[PBEsol] YAl3In2N6 in P3m1, C substituting for N (site 1 of 6), 1 in 24: substitutional energy = 4.11 eV
[TPSS] WMoSeSTe2 in P3m1, As substituting for Se, 1 in 4 (remark: doubtful: it includes the strain energy of another functional's geometry): substitutional energy = 1.37 eV
[PBE] V (vanadium metal) in Im-3m, cubic, substitutional Mn (Mn_{V}), 1 in 32: substitutional energy = -0.64 eV
[MACE-MPA-0 (machine-learned potential)] Al2InP2As in P3m1, trigonal, Si substituting for P (Si_{P}) (next to 4 Al), 1 in 8: substitutional energy = 1.72 eV
[LDA] MoTaS2Se2 in P3m1, trigonal, I substituting for S (I_{S}) (next to 3 Ta), 1 in 8 (remark: doubtful: it includes the strain energy of another functional's geometry): substitutional energy = 0.40 eV
[PBEsol] Ruddlesden–Popper Ti2Sr3O7 in I4/mmm, tetragonal, Ca substituting for Sr (Ca_{Sr}) (12-fold site), 1 in 6 (remark: doubtful: it includes the strain energy of another functional's geometry): substitutional energy = 0.45 eV
[PBEsol] vacancy-ordered double perovskite caesium hexachloroplumbate(IV), Sb substituting for Pb (Sb_{Pb}), 1 in 4 (remark: doubtful: it includes the strain energy of another functional's geometry): substitutional energy = -0.35 eV
[PET-OMat-S+D3(BJ) (machine-learned potential)] LiCaSb in P4/nmm, Sn substituting for Sb, under +1% of biaxial strain in the (001) plane (on the ordered crystal's own axes), 1 in 8: substitutional energy = 1.33 eV
[SevenNet-l3i5 (machine-learned potential)] Pb2ZrTiO6 (lead zirconate titanate 50/50) in P4mm, tetragonal, Cu substituting for Pb (Cu_{Pb}) (site 2 of 2), 1 in 6: substitutional energy = 1.97 eV
[rev-vdW-DF2] CdCl2 (cadmium dichloride), Br substituting for Cl (Br_{Cl}) in a sheet, 1 in 24 (remark: doubtful: it includes the strain energy of another functional's geometry): substitutional energy = 0.22 eV
[r2SCAN] defect chalcopyrite mercury gallium sulfide, Al substituting for Hg (Al_{Hg}), 1 in 5: substitutional energy = -0.84 eV
[r2SCAN] InP (indium monophosphide), Pb substituting for In (Pb_{In}), 1 in 27 (remark: doubtful): substitutional energy = 1.64 eV